{"formula": "Ti at the fcc Cu Σ27(115)[1-10] symmetric tilt grain boundary", "case": "area per solute atom of 1.00 nm²", "xc": "DFT (PBEsol)", "remark": "only its sign in r2SCAN was checked against measurements", "solute-induced change in the work of separation per solute atom in the Rice-Wang model, lowest-energy site on either fracture surface (negative = embrittling) [eV]": 0.23}
{"formula": "Cu at the symmetric [1-100] tilt grain boundary with (11-23) boundary plane in hcp Ru", "case": "area per solute atom of 0.83 nm²", "xc": "DFT (r2SCAN)", "remark": "only its sign was checked against measurements; the host has moments that may be an artifact", "change in ideal work of separation per segregant atom, Rice-Wang thermodynamic model, segregant remaining at its as-fractured site (negative if embrittling) [eV]": -0.79, "change in work of separation per unit area (solute left in its as-cleaved position) [J/m^2]": -0.15}
{"formula": "B at the Σ7 (321)[-111] symmetric tilt grain boundary in bcc Mo", "case": "area per solute atom of 0.93 nm²", "xc": "DFT (PBEsol)", "remark": "only its sign in r2SCAN was checked against measurements", "solute-induced change in the work of separation per solute atom in the Rice-Wang model, lowest-energy site on either fracture surface (negative = embrittling) [eV]": 0.65}